TiNiCu2, (010) film, about 8 Å thick (on the ordered crystal's own axes), with Co for the outermost Cu
functional: DFT (r2SCAN)
remark: doubtful
E<sub>vac</sub> − E<sub>F</sub>: 4.24 eV

hexagonal Zr<sub>2</sub>MoB<sub>6</sub> (zirconium molybdenum boride) (space group P6/mmm, no. 191), (10-10) face, 18.6 Å slab
functional: DFT (LDA)
E<sub>vac</sub> − E<sub>F</sub>: 4.49 eV

Zr3Au (space group P4/mmm), (110) surface, 4.5 Å film
functional: r2SCAN+SOC
E<sub>vac</sub> − E<sub>F</sub>: 3.94 eV

Y3RhAl3Sn2 (space group P-62m), (10-10) surface, 18.6 Å film
functional: hybrid DFT (HSE06)
E<sub>vac</sub> − E<sub>F</sub>: 3.46 eV

tetragonal Sc-Zr-Ag compound Sc<sub>2</sub>Zr<sub>2</sub>Ag (space group I4/mmm, no. 139), (110) face, 6.7 Å slab
functional: DFT (r2SCAN)
E<sub>vac</sub> − E<sub>F</sub>: 3.30 eV

monoclinic Au-Cu compound Au<sub>5</sub>Cu<sub>2</sub> (space group C2/c, no. 15), (001) face, 7.3 Å slab
functional: r2SCAN+SOC
remark: doubtful: the cells may differ in a second way, such as a distortion that only some of them made, so their differences needn't come from the stated change
E<sub>vac</sub> − E<sub>F</sub>: 4.95 eV

monoclinic Ru-Rh-Pt compound RuRh<sub>2</sub>Pt<sub>6</sub> (space group C2/m, no. 12), (010) face, 7.7 Å slab
functional: hybrid DFT (HSE06)
E<sub>vac</sub> − E<sub>F</sub>: 5.52 eV

hexagonal Hf-Pd-Ni-Al compound HfPdNiAl (space group P6<sub>3</sub>mc, no. 186), (11-20) face, 10.4 Å slab
functional: DFT (r2SCAN)
E<sub>vac</sub> − E<sub>F</sub>: 4.44 eV

tetragonal Ni-Au-Ag compound NiAu<sub>4</sub>Ag (space group P4/mmm, no. 123), (110) face, 8.1 Å slab
functional: DFT (LDA)
E<sub>vac</sub> − E<sub>F</sub>: 5.13 eV

orthorhombic Co-Ni compound Co<sub>4</sub>Ni (space group Immm, no. 71), (010) face, 3.5 Å slab
functional: DFT (r2SCAN)
E<sub>vac</sub> − E<sub>F</sub>: 4.55 eV

tetragonal HfZrNb<sub>2</sub>Si<sub>2</sub> (hafnium zirconium niobium silicide) (space group I4mm, no. 107), (100) face, 7.6 Å slab
functional: vdW-DF3-opt1
E<sub>vac</sub> − E<sub>F</sub>: 4.18 eV

tetragonal W-Co-Ni compound WCoNi<sub>2</sub> (space group I4/mmm, no. 139), (100) face, 7.0 Å slab
functional: HSE03
remark: doubtful: the cells may be in different spin or electronic states, so their differences needn't come from the stated change
E<sub>vac</sub> − E<sub>F</sub>: 4.68 eV

orthorhombic Sc-Co-Zn compound Sc<sub>2</sub>Co<sub>2</sub>Zn (space group Immm, no. 71), (100) face, 11.8 Å slab
functional: vdW-DF2
E<sub>vac</sub> − E<sub>F</sub>: 3.47 eV

PtTa2Se6, Sn substituting for Ta in a sheet, 1 in 6
functional: DFT (r2SCAN)
remark: doubtful
E<sub>vac</sub> − E<sub>F</sub>: 5.54 eV

tetragonal BaAu<sub>2</sub>Si (barium gold silicide) (space group I4<sub>1</sub>/amd, no. 141), (110) face, 5.6 Å slab
functional: hybrid DFT (HSE06)
E<sub>vac</sub> − E<sub>F</sub>: 3.70 eV

hexagonal NbGe<sub>2</sub> (niobium germanide) (space group P6<sub>4</sub>22, no. 181), (0001) face, 11.3 Å slab
functional: DFT (PBEsol)
E<sub>vac</sub> − E<sub>F</sub>: 4.25 eV